Relaxed structures from a DFT study of Zr(CH3O)(MeCp)2 adsorbed on Al-terminated D023-ZrAl3(110)

They can include metastable forms and reference structures, such as a clean host or a free molecule. Learned potentials proposed many of the starting structures, and made any amorphous part.

A slab (Al110C13H17OZr31), relaxed in rev-vdW-DF2 with the first 80 atoms held:
172
Lattice="16.5987 0 0 -7.5872 14.7631 0 0 0 27.5" pbc="T T F"
Al 8.299 0 6
Al 15.389 0.738 6
Al 5.881 1.476 6
Al 12.971 2.215 6
Al 3.462 2.953 6
Al 10.552 3.691 6
Al 1.044 4.429 6
Al 8.134 5.167 6
Al -1.375 5.905 6
Al 5.715 6.643 6
Al -3.794 7.382 6
Al 3.296 8.12 6
Al 10.386 8.858 6
Al 0.878 9.596 6
Al 7.968 10.334 6
Al -1.541 11.072 6
Al 5.549 11.81 6
Al -3.959 12.549 6
Al 3.131 13.287 6
Al -6.378 14.025 6
Al 3.546 0.37 7.417
Zr 10.692 1.2 7.417
Zr 1.07 1.753 7.417
Al 8.216 2.583 7.417
Al -1.292 3.323 7.417
Zr 5.854 4.153 7.417
Zr 12.831 4.705 7.417
Al 3.379 5.535 7.417
Al 10.47 6.275 7.417
Zr 1.017 7.105 7.417
Zr 7.994 7.658 7.417
Al -1.458 8.488 7.417
Al 5.633 9.228 7.417
Zr -3.82 10.058 7.417
Zr 3.157 10.611 7.417
Al 10.303 11.441 7.417
Al 0.796 12.181 7.417
Zr 7.942 13.011 7.417
Zr -1.68 13.563 7.417
Al 5.466 14.393 7.417
Al 8.299 0 8.834
Al 15.389 0.738 8.834
Al 5.881 1.476 8.834
Al 12.971 2.215 8.834
Al 3.462 2.953 8.834
Al 10.552 3.691 8.834
Al 1.044 4.429 8.834
Al 8.134 5.167 8.834
Al -1.375 5.905 8.834
Al 5.715 6.643 8.834
Al -3.794 7.382 8.834
Al 3.296 8.12 8.834
Al 10.386 8.858 8.834
Al 0.878 9.596 8.834
Al 7.968 10.334 8.834
Al -1.541 11.072 8.834
Al 5.549 11.81 8.834
Al -3.959 12.549 8.834
Al 3.131 13.287 8.834
Al -6.378 14.025 8.834
Zr 3.488 0.276 10.25
Al 10.634 1.106 10.25
Al 1.127 1.846 10.25
Zr 8.273 2.676 10.25
Zr -1.349 3.229 10.25
Al 5.797 4.059 10.25
Al 12.889 4.799 10.25
Zr 3.436 5.629 10.25
Zr 10.413 6.182 10.25
Al 0.96 7.012 10.25
Al 8.051 7.752 10.25
Zr -1.401 8.582 10.25
Zr 5.576 9.134 10.25
Al -3.877 9.964 10.25
Al 3.214 10.704 10.25
Zr 10.36 11.534 10.25
Zr 0.738 12.087 10.25
Al 7.885 12.917 10.25
Al -1.623 13.657 10.25
Zr 5.523 14.487 10.25
Al 5.882 1.471 11.558
Al 3.465 2.949 11.626
Al 1.055 4.43 11.61
Al -1.376 5.91 11.566
Al 12.801 7.385 11.579
Al 10.384 8.86 11.581
Al 7.965 10.332 11.58
Al 5.548 11.808 11.582
Al 3.136 13.283 11.584
Al 0.714 14.759 11.579
Al 15.38 0.745 11.703
Al 12.975 2.209 11.697
Al 10.536 3.702 11.711
Al 8.153 5.166 11.713
Al 5.698 6.658 11.721
Al 3.309 8.104 11.726
Al 0.864 9.601 11.721
Al -1.521 11.06 11.721
Al -3.968 12.553 11.707
Al -6.354 14.017 11.726
Zr 10.681 1.19 13.027
Zr 1.081 1.772 13.049
Zr 5.871 4.146 13.029
Zr -3.825 10.044 13.046
Zr 7.942 13.007 13.047
Zr 12.822 4.71 13.051
Zr 0.998 7.078 13.054
Zr 7.997 7.674 13.051
Zr 3.165 10.616 13.058
Zr -1.668 13.573 13.05
Al 5.532 14.507 13.35
Al 3.527 0.332 13.377
Al 8.28 2.672 13.382
Al 3.402 5.578 13.367
Al 10.418 6.21 13.388
Al -1.416 8.563 13.409
Al 5.585 9.148 13.411
Al 10.35 11.51 13.379
Al 0.753 12.103 13.414
Al -1.392 3.169 13.494
Al 8.323 0.004 14.224
Al 5.947 1.477 14.195
Al -1.403 5.898 14.19
Al 12.798 7.373 14.225
Al 10.387 8.858 14.234
Al 7.971 10.346 14.231
Al 5.554 11.825 14.23
Al 3.143 13.297 14.231
Al 3.616 2.999 14.341
Al 0.983 4.436 14.385
Al 10.516 3.72 14.521
Al 8.137 5.169 14.545
Al -3.967 12.543 14.51
Al -6.365 14.022 14.541
Al 5.69 6.635 14.557
Al 3.307 8.084 14.561
Al 0.866 9.59 14.552
Al -1.53 11.064 14.555
Al 15.461 0.66 14.71
Al 12.864 2.223 14.653
Zr 1.72 2.069 16.093
O 1.022 4.072 16.255
H 5.63 14.382 16.482
H -3.602 14.635 16.633
C 13.652 0.589 16.716
H 13.189 4.783 16.742
C 12.937 1.824 16.829
H 0.336 5.91 16.934
C 15.011 0.84 17.026
H 11.853 1.868 16.955
H 15.741 0.057 17.232
C 3.407 0.58 17.227
H 4.696 2.42 17.183
C 1.024 5.107 17.244
H -5.9 13.056 17.213
C 13.864 2.822 17.329
H 2.036 5.533 17.348
C 15.106 2.22 17.434
C 3.774 1.933 17.488
C 13.519 4.239 17.646
H -0.591 2.725 17.773
C 2.192 0.285 17.915
H -2.214 4.774 18.064
C -5.997 13.689 18.109
H 0.693 4.697 18.21
C 2.759 2.488 18.314
H 12.694 4.299 18.374
H -7.06 13.74 18.385
C 1.787 1.48 18.569
H 2.741 3.505 18.698
H -5.474 13.171 18.93
H 0.9 1.582 19.193

A slab (Al110C13H17OZr31), relaxed in rev-vdW-DF2 with the first 80 atoms held:
172
Lattice="16.5987 0 0 -7.5872 14.7631 0 0 0 27.5" pbc="T T F"
Al 8.299 0 6
Al 15.389 0.738 6
Al 5.881 1.476 6
Al 12.971 2.215 6
Al 3.462 2.953 6
Al 10.552 3.691 6
Al 1.044 4.429 6
Al 8.134 5.167 6
Al -1.375 5.905 6
Al 5.715 6.643 6
Al -3.794 7.382 6
Al 3.296 8.12 6
Al 10.386 8.858 6
Al 0.878 9.596 6
Al 7.968 10.334 6
Al -1.541 11.072 6
Al 5.549 11.81 6
Al -3.959 12.549 6
Al 3.131 13.287 6
Al -6.378 14.025 6
Al 3.546 0.37 7.417
Zr 10.692 1.2 7.417
Zr 1.07 1.753 7.417
Al 8.216 2.583 7.417
Al -1.292 3.323 7.417
Zr 5.854 4.153 7.417
Zr 12.831 4.705 7.417
Al 3.379 5.535 7.417
Al 10.47 6.275 7.417
Zr 1.017 7.105 7.417
Zr 7.994 7.658 7.417
Al -1.458 8.488 7.417
Al 5.633 9.228 7.417
Zr -3.82 10.058 7.417
Zr 3.157 10.611 7.417
Al 10.303 11.441 7.417
Al 0.796 12.181 7.417
Zr 7.942 13.011 7.417
Zr -1.68 13.563 7.417
Al 5.466 14.393 7.417
Al 8.299 0 8.834
Al 15.389 0.738 8.834
Al 5.881 1.476 8.834
Al 12.971 2.215 8.834
Al 3.462 2.953 8.834
Al 10.552 3.691 8.834
Al 1.044 4.429 8.834
Al 8.134 5.167 8.834
Al -1.375 5.905 8.834
Al 5.715 6.643 8.834
Al -3.794 7.382 8.834
Al 3.296 8.12 8.834
Al 10.386 8.858 8.834
Al 0.878 9.596 8.834
Al 7.968 10.334 8.834
Al -1.541 11.072 8.834
Al 5.549 11.81 8.834
Al -3.959 12.549 8.834
Al 3.131 13.287 8.834
Al -6.378 14.025 8.834
Zr 3.488 0.276 10.25
Al 10.634 1.106 10.25
Al 1.127 1.846 10.25
Zr 8.273 2.676 10.25
Zr -1.349 3.229 10.25
Al 5.797 4.059 10.25
Al 12.889 4.799 10.25
Zr 3.436 5.629 10.25
Zr 10.413 6.182 10.25
Al 0.96 7.012 10.25
Al 8.051 7.752 10.25
Zr -1.401 8.582 10.25
Zr 5.576 9.134 10.25
Al -3.877 9.964 10.25
Al 3.214 10.704 10.25
Zr 10.36 11.534 10.25
Zr 0.738 12.087 10.25
Al 7.885 12.917 10.25
Al -1.623 13.657 10.25
Zr 5.523 14.487 10.25
Al 8.3 0 11.583
Al 5.881 1.475 11.583
Al 3.463 2.956 11.569
Al 1.043 4.432 11.574
Al -1.374 5.906 11.585
Al -3.791 7.382 11.583
Al 10.389 8.857 11.58
Al 7.97 10.332 11.567
Al 5.548 11.807 11.58
Al 3.131 13.286 11.584
Al 15.373 0.748 11.721
Al 12.988 2.204 11.724
Al 10.538 3.7 11.723
Al 8.146 5.157 11.715
Al 3.312 8.11 11.715
Al 0.868 9.6 11.707
Al -1.526 11.063 11.721
Al -3.977 12.559 11.72
Al -6.362 14.016 11.72
Al 5.692 6.658 11.758
Zr 1.077 1.767 13.05
Zr 5.857 4.139 13.044
Zr 8.012 7.661 13.033
Zr -3.832 10.049 13.049
Zr 7.933 12.998 13.05
Zr -1.677 13.578 13.048
Zr 10.687 1.184 13.053
Zr 12.843 4.716 13.053
Zr 1.026 7.108 13.07
Zr 3.159 10.606 13.053
Al 3.496 0.291 13.409
Al 8.268 2.654 13.394
Al -1.339 3.244 13.41
Al 10.431 6.197 13.393
Al -1.426 8.558 13.379
Al 10.349 11.521 13.412
Al 0.745 12.11 13.388
Al 5.512 14.467 13.406
Al 3.474 5.676 13.451
Al 5.556 9.079 13.454
Al 5.883 1.485 14.229
Al 3.471 2.955 14.199
Al 1.049 4.433 14.208
Al -1.365 5.91 14.233
Al -3.794 7.382 14.235
Al 10.377 8.855 14.223
Al 7.961 10.331 14.195
Al 5.545 11.799 14.218
Al 3.129 13.271 14.231
Al 0.712 14.761 14.233
Al 8.167 5.149 14.537
Al 0.814 9.623 14.497
Al -1.54 11.07 14.543
Al 15.378 0.744 14.556
Al 12.983 2.204 14.559
Al 10.549 3.692 14.555
Al -3.97 12.556 14.554
Al -6.371 14.021 14.554
Al 5.779 6.587 14.777
Al 3.249 8.184 14.782
H 3.185 4.829 16.209
H 7.661 8.373 16.334
O 3.293 8.357 16.668
H 5.717 10.169 16.889
H 5.65 4.129 17.05
H 1.525 9.388 17.072
C 3.611 5.052 17.187
H 1.242 6.581 17.194
H 3.024 10.369 17.171
C 7.08 8.427 17.252
C 2.587 9.379 17.382
Zr 4.901 7.203 17.499
C 4.921 4.697 17.625
H 8.331 5.875 17.606
C 6.081 9.393 17.562
C 2.939 5.737 18.228
C 1.52 6.21 18.193
H 0.837 5.379 18.433
C 7.261 7.586 18.388
C 8.289 6.503 18.511
H 2.63 9.171 18.462
H 9.291 6.943 18.641
C 5.069 5.19 18.944
H 1.337 7.008 18.927
C 5.624 9.142 18.883
C 3.861 5.862 19.307
H 8.1 5.852 19.375
C 6.354 8.03 19.387
H 4.871 9.709 19.426
H 5.947 5.075 19.574
H 3.651 6.328 20.268
H 6.242 7.593 20.377

A slab (Al110C13H17OZr31), relaxed in rev-vdW-DF2 with the first 80 atoms held:
172
Lattice="16.5987 0 0 -7.5872 14.7631 0 0 0 27.5" pbc="T T F"
Al 8.299 0 6
Al 15.389 0.738 6
Al 5.881 1.476 6
Al 12.971 2.215 6
Al 3.462 2.953 6
Al 10.552 3.691 6
Al 1.044 4.429 6
Al 8.134 5.167 6
Al -1.375 5.905 6
Al 5.715 6.643 6
Al -3.794 7.382 6
Al 3.296 8.12 6
Al 10.386 8.858 6
Al 0.878 9.596 6
Al 7.968 10.334 6
Al -1.541 11.072 6
Al 5.549 11.81 6
Al -3.959 12.549 6
Al 3.131 13.287 6
Al -6.378 14.025 6
Al 3.546 0.37 7.417
Zr 10.692 1.2 7.417
Zr 1.07 1.753 7.417
Al 8.216 2.583 7.417
Al -1.292 3.323 7.417
Zr 5.854 4.153 7.417
Zr 12.831 4.705 7.417
Al 3.379 5.535 7.417
Al 10.47 6.275 7.417
Zr 1.017 7.105 7.417
Zr 7.994 7.658 7.417
Al -1.458 8.488 7.417
Al 5.633 9.228 7.417
Zr -3.82 10.058 7.417
Zr 3.157 10.611 7.417
Al 10.303 11.441 7.417
Al 0.796 12.181 7.417
Zr 7.942 13.011 7.417
Zr -1.68 13.563 7.417
Al 5.466 14.393 7.417
Al 8.299 0 8.834
Al 15.389 0.738 8.834
Al 5.881 1.476 8.834
Al 12.971 2.215 8.834
Al 3.462 2.953 8.834
Al 10.552 3.691 8.834
Al 1.044 4.429 8.834
Al 8.134 5.167 8.834
Al -1.375 5.905 8.834
Al 5.715 6.643 8.834
Al -3.794 7.382 8.834
Al 3.296 8.12 8.834
Al 10.386 8.858 8.834
Al 0.878 9.596 8.834
Al 7.968 10.334 8.834
Al -1.541 11.072 8.834
Al 5.549 11.81 8.834
Al -3.959 12.549 8.834
Al 3.131 13.287 8.834
Al -6.378 14.025 8.834
Zr 3.488 0.276 10.25
Al 10.634 1.106 10.25
Al 1.127 1.846 10.25
Zr 8.273 2.676 10.25
Zr -1.349 3.229 10.25
Al 5.797 4.059 10.25
Al 12.889 4.799 10.25
Zr 3.436 5.629 10.25
Zr 10.413 6.182 10.25
Al 0.96 7.012 10.25
Al 8.051 7.752 10.25
Zr -1.401 8.582 10.25
Zr 5.576 9.134 10.25
Al -3.877 9.964 10.25
Al 3.214 10.704 10.25
Zr 10.36 11.534 10.25
Zr 0.738 12.087 10.25
Al 7.885 12.917 10.25
Al -1.623 13.657 10.25
Zr 5.523 14.487 10.25
Al 3.129 13.282 11.547
Al 0.711 14.756 11.546
Al 5.879 1.478 11.576
Al 3.459 2.95 11.582
Al 1.045 4.429 11.586
Al -1.37 5.907 11.583
Al -3.788 7.38 11.581
Al 10.394 8.857 11.579
Al 7.964 10.339 11.566
Al 5.545 11.811 11.645
Al 15.369 0.74 11.732
Al 12.989 2.197 11.729
Al 10.542 3.695 11.72
Al 8.158 5.151 11.717
Al 5.713 6.646 11.696
Al 3.297 8.129 11.673
Al -1.537 11.07 11.705
Al -3.983 12.558 11.721
Al -6.37 14.014 11.723
Al 0.845 9.628 11.771
Zr 10.679 1.174 13.047
Zr 5.85 4.136 13.041
Zr 8.026 7.661 13.038
Zr 3.165 10.625 13.046
Zr -1.69 13.581 13.043
Zr 1.07 1.763 13.055
Zr 12.846 4.712 13.053
Zr 1.027 7.117 13.06
Zr -3.814 10.045 13.055
Zr 7.929 12.983 13.067
Al 0.731 12.107 13.316
Al 3.487 0.295 13.411
Al 8.268 2.672 13.404
Al -1.343 3.238 13.42
Al 3.436 5.634 13.425
Al 10.437 6.189 13.408
Al 5.615 9.169 13.356
Al 10.363 11.518 13.408
Al -1.366 8.601 13.47
Al 5.488 14.408 13.451
Al 8.269 0.027 14.159
Al 5.868 1.482 14.225
Al 3.456 2.96 14.229
Al 1.046 4.445 14.233
Al -1.359 5.917 14.23
Al -3.774 7.381 14.226
Al 10.405 8.85 14.229
Al 8.005 10.319 14.191
Al 3.095 13.225 14.182
Al 5.752 6.637 14.473
Al 3.3 8.186 14.48
Al -1.537 11.088 14.541
Al 5.507 11.725 14.456
Al 15.361 0.728 14.57
Al 12.971 2.188 14.564
Al 10.553 3.682 14.556
Al 8.155 5.158 14.551
Al -3.97 12.558 14.559
Al -6.38 14.016 14.558
Al 0.948 9.7 14.767
H 2.431 14.027 16.15
O 5.235 11.428 16.281
H 3.307 7.195 16.383
H 0.367 12.318 16.549
Zr 3.164 10.719 16.843
H 7.082 12.214 16.849
H 0.622 7.577 16.947
C 2.41 13.201 16.867
C 3.389 8.066 17.047
H 5.571 8.538 16.991
C 1.271 12.384 17.149
H 6.872 10.467 17.168
C 6.36 11.446 17.171
H 5.154 13.979 17.18
C 4.605 8.653 17.482
C 2.33 8.457 17.929
C 0.944 7.892 17.951
C 3.331 13.114 17.951
C 4.546 13.97 18.098
H 6.031 11.675 18.194
H 11.826 0.249 18.285
H 0.211 8.618 18.332
C 1.513 11.76 18.392
H 0.909 7.007 18.609
C 4.318 9.426 18.63
C 2.925 9.278 18.912
H 0.827 11.085 18.898
C 2.781 12.209 18.88
H 5.177 13.653 18.939
H 5.037 9.97 19.236
H 2.411 9.678 19.781
H 3.239 11.931 19.828

A slab (Al110C13H17OZr31), relaxed in rev-vdW-DF2 with the first 80 atoms held:
172
Lattice="16.5987 0 0 -7.5872 14.7631 0 0 0 27.5" pbc="T T F"
Al 8.299 0 6
Al 15.389 0.738 6
Al 5.881 1.476 6
Al 12.971 2.215 6
Al 3.462 2.953 6
Al 10.552 3.691 6
Al 1.044 4.429 6
Al 8.134 5.167 6
Al -1.375 5.905 6
Al 5.715 6.643 6
Al -3.794 7.382 6
Al 3.296 8.12 6
Al 10.386 8.858 6
Al 0.878 9.596 6
Al 7.968 10.334 6
Al -1.541 11.072 6
Al 5.549 11.81 6
Al -3.959 12.549 6
Al 3.131 13.287 6
Al -6.378 14.025 6
Al 3.546 0.37 7.417
Zr 10.692 1.2 7.417
Zr 1.07 1.753 7.417
Al 8.216 2.583 7.417
Al -1.292 3.323 7.417
Zr 5.854 4.153 7.417
Zr 12.831 4.705 7.417
Al 3.379 5.535 7.417
Al 10.47 6.275 7.417
Zr 1.017 7.105 7.417
Zr 7.994 7.658 7.417
Al -1.458 8.488 7.417
Al 5.633 9.228 7.417
Zr -3.82 10.058 7.417
Zr 3.157 10.611 7.417
Al 10.303 11.441 7.417
Al 0.796 12.181 7.417
Zr 7.942 13.011 7.417
Zr -1.68 13.563 7.417
Al 5.466 14.393 7.417
Al 8.299 0 8.834
Al 15.389 0.738 8.834
Al 5.881 1.476 8.834
Al 12.971 2.215 8.834
Al 3.462 2.953 8.834
Al 10.552 3.691 8.834
Al 1.044 4.429 8.834
Al 8.134 5.167 8.834
Al -1.375 5.905 8.834
Al 5.715 6.643 8.834
Al -3.794 7.382 8.834
Al 3.296 8.12 8.834
Al 10.386 8.858 8.834
Al 0.878 9.596 8.834
Al 7.968 10.334 8.834
Al -1.541 11.072 8.834
Al 5.549 11.81 8.834
Al -3.959 12.549 8.834
Al 3.131 13.287 8.834
Al -6.378 14.025 8.834
Zr 3.488 0.276 10.25
Al 10.634 1.106 10.25
Al 1.127 1.846 10.25
Zr 8.273 2.676 10.25
Zr -1.349 3.229 10.25
Al 5.797 4.059 10.25
Al 12.889 4.799 10.25
Zr 3.436 5.629 10.25
Zr 10.413 6.182 10.25
Al 0.96 7.012 10.25
Al 8.051 7.752 10.25
Zr -1.401 8.582 10.25
Zr 5.576 9.134 10.25
Al -3.877 9.964 10.25
Al 3.214 10.704 10.25
Zr 10.36 11.534 10.25
Zr 0.738 12.087 10.25
Al 7.885 12.917 10.25
Al -1.623 13.657 10.25
Zr 5.523 14.487 10.25
Al 8.298 0 11.583
Al 5.88 1.476 11.583
Al 3.461 2.953 11.584
Al 1.041 4.427 11.579
Al -1.377 5.906 11.57
Al -3.795 7.383 11.58
Al 10.385 8.86 11.582
Al 7.968 10.335 11.585
Al 5.552 11.812 11.573
Al 3.133 13.289 11.569
Al 15.373 0.747 11.715
Al 10.538 3.698 11.716
Al 8.148 5.158 11.722
Al 5.698 6.654 11.723
Al 3.313 8.109 11.721
Al 0.862 9.605 11.72
Al -1.523 11.062 11.72
Al -3.975 12.558 11.721
Al -6.37 14.018 11.707
Al 12.994 2.201 11.757
Zr 10.679 1.196 13.044
Zr 12.826 4.721 13.036
Zr -3.823 10.043 13.048
Zr 3.167 10.624 13.05
Zr -1.669 13.572 13.048
Zr 1.065 1.753 13.053
Zr 5.842 4.141 13.053
Zr 1.009 7.09 13.051
Zr 7.998 7.673 13.053
Zr 7.941 13.019 13.07
Al 3.506 0.292 13.388
Al 8.256 2.662 13.394
Al 3.424 5.61 13.405
Al 10.418 6.203 13.393
Al -1.409 8.564 13.412
Al 5.584 9.148 13.409
Al 10.35 11.501 13.379
Al 0.748 12.1 13.409
Al 5.547 14.539 13.445
Al -1.389 3.187 13.451
Al 8.306 0.005 14.228
Al 5.879 1.475 14.233
Al 3.45 2.943 14.23
Al 1.038 4.419 14.215
Al -1.38 5.895 14.202
Al 12.805 7.371 14.224
Al 10.387 8.857 14.234
Al 7.967 10.345 14.233
Al 5.551 11.814 14.206
Al 3.129 13.295 14.199
Al 10.519 3.712 14.542
Al -3.962 12.548 14.543
Al -6.325 13.98 14.497
Al 8.135 5.165 14.554
Al 5.7 6.65 14.558
Al 3.306 8.112 14.556
Al 0.871 9.599 14.554
Al -1.529 11.065 14.554
Al 15.47 0.728 14.783
Al 12.892 2.239 14.773
H 5.001 13.856 16.193
H 13.242 4.705 16.453
H -0.757 3.985 16.634
O 15.608 0.856 16.669
H 10.783 0.942 16.964
H -6.847 14.526 17.07
H 0.923 1.545 17.155
C 4.967 14.345 17.166
C 13.717 4.23 17.308
H 7.426 12.976 17.256
C 0.246 0.704 17.377
C -1.505 3.885 17.42
Zr 13.831 1.737 17.491
C 11.611 0.574 17.566
C 6.945 13.061 18.243
C 5.857 14.089 18.235
H 0.048 0.652 18.459
C 13.095 3.902 18.544
H 6.528 12.071 18.488
C -1.288 3.362 18.721
H 12.044 4.055 18.782
C 11.937 0.952 18.891
H 7.717 13.287 18.993
H -0.336 3.025 19.128
C 13.089 0.208 19.295
C 14.079 3.378 19.431
H 11.401 1.678 19.497
H 13.569 0.249 20.271
C 13.896 3.057 20.881
H 12.894 2.661 21.097
H 14.64 2.327 21.232
H 14.023 3.97 21.485
